Computed values

When a Si dangling bond (backed by three C) with added S near the interface of SiO2 on the polar faces of 4H-SiC (0.8 Å into the 4H-SiC from interface 1, the Si face, (0001), of 4H-SiC against SiO2) is calculated with DFT-HSE06 (remark: one site in one model; the site was built around H, so may be tight; a lower structure may be missing; the passivant also bonds to other atoms; not checked against measurements), the passivation reaction energy (negative if exothermic) exchanging atoms with orthorhombic S8 (Fermi level at mid-gap of 4H-SiC) is 0.24 eV and the passivation reaction energy (negative if exothermic) from H2S, releasing H2 (Fermi level at mid-gap of 4H-SiC) is 0.66 eV.